gas-phase dissociative attachment (e + InCl2(NH3) → NH3 + InCl2⁻) by r2SCAN-D4//ωB97X-D3(BJ) (remark: not checked against measurements) => thermochemical onset at 0 K -2.28 eV
the gas-phase ion-pair formation e⁻ + B(CH2SiMe3)Cl2 → BCl2⁻ + CH2SiMe3⁺ (rearranged) + e⁻ by ωB97M-V//ωB97X-D3(BJ) (remark: not checked against measurements) => thermochemical onset at 0 K 9.66 eV
the gas-phase ion-pair formation e⁻ + MgCl(SMe) → Mg(SMe)⁺ + Cl⁻ + e⁻ by PBE0-D3(BJ)//ωB97X-D3(BJ) (remark: not checked against measurements) => thermochemical onset at 0 K 8.23 eV
gas-phase dissociative electron attachment e⁻ + i-C3F7OCH3 → (CF3)2CFOCH2⁻ (rearranged) + H, parent molecule: heptafluoroisopropyl methyl ether by B2GP-PLYP-D3(BJ)//ωB97X-D3(BJ) (remark: not checked against measurements) => thermochemical onset at 0 K 1.48 eV
gas-phase dissociative ionization e⁻ + RhCp(NH3) → RhCp + NH3⁺ + 2 e⁻ by B2GP-PLYP-D3(BJ)//ωB97X-D3(BJ) (remark: not checked against measurements) => thermochemical onset at 0 K 11.15 eV
gas-phase ion-pair formation e⁻ + Ph → C6H4⁺ (SMILES c1ccccc#1) + H⁻ + e⁻, parent molecule: phenyl radical by B2GP-PLYP-D3(BJ)//ωB97X-D3(BJ) (remark: not checked against measurements) => thermochemical onset at 0 K 12.49 eV
gas-phase ion-pair formation e⁻ + Mg(vinyl)Cl → Mg(vinyl)⁺ + Cl⁻ + e⁻ by PBE0-D3(BJ)//ωB97X-D3(BJ) (remark: not checked against measurements) => thermochemical onset at 0 K 8.00 eV
dissociative electron capture by gaseous TeO2Cl to give TeO2 + Cl⁻ by B2GP-PLYP-D3(BJ)//ωB97X-D3(BJ) (remark: not checked against measurements) => thermochemical onset at 0 K -2.65 eV
gas-phase dissociative electron attachment e⁻ + SnEt4 → SnEt3 + C2H5⁻ by B2GP-PLYP-D3(BJ)//ωB97X-D3(BJ) (remark: not checked against measurements) => thermochemical onset at 0 K 3.07 eV
electron-induced loss of a singly charged fluorine cation from gas-phase VO2F leaving neutral VO2 and 2 free electrons by PBE0-D3(BJ)//ωB97X-D3(BJ) (remark: not checked against measurements) => thermochemical onset at 0 K 22.92 eV
ion-pair production in the gas phase (e + CFClI → CClI⁺ + F⁻ + e) by PBE0-D3(BJ)//ωB97X-D3(BJ) (remark: not checked against measurements) => thermochemical onset at 0 K 9.60 eV
ion-pair production in the gas phase (e + TeO3 → TeO2⁺ + O⁻ + e) by B2GP-PLYP-D3(BJ)//ωB97X-D3(BJ) (remark: not checked against measurements) => thermochemical onset at 0 K 11.24 eV